Computed values

β-silicon nitride, oxygen interstitial, charge +1, spin 1/2, about C1 symmetry, nucleus: N with 3 Si at 1.70 to 1.75 Å, 3.29 Å from the atom with the most spin by DD-PBE0 on HSE06 geometries → ¹⁴N Fermi contact hyperfine constant 4.29 MHz, ¹⁴N dipolar HFCC A_dip (A∥ = A_iso + 2A_dip) 1.12 MHz, e²Qq/h (¹⁴N) -2.25 MHz, Voronoi atomic spin population ρ 0.018 electrons
GaN (gallium nitride), gallium-site iron, charge -1, spin 2, about Cs symmetry, nucleus: N with 3 Ga at 1.90 to 1.91 Å and 1 Fe at 2.06 Å, 2.06 Å from the atom with the most spin by PBEsol on HSE06 geometries (remark: not a gapped ground state in this method) → ¹⁴N Fermi contact hyperfine constant 3.19 MHz, ¹⁴N dipolar HFCC A_dip (A∥ = A_iso + 2A_dip) 0.69 MHz, e²Qq/h (¹⁴N) -1.11 MHz, Voronoi atomic spin population ρ 0.090 electrons